DFT results

| Formula | System | Functional | Remark | Nuclear quadrupole coupling constant C_Q of ⁶⁷Zn [MHz] |
|---|---|---|---|---|
| a-InGaZnO$_4$ model prepared by cooling at 270 K/ps | Zn atom (bonded to 3 O; 2.30 Å from the defect) at interstitial H (charge +1; as a hydroxyl; nearest metals Zn at 2.3 Å, Zn at 2.4 Å, Ga at 2.5 Å, Ga at 2.8 Å and In at 3.2 Å) | HSE06 on r²SCAN geometries | such values missed their lab check; a learned potential made the glass | 54.9 |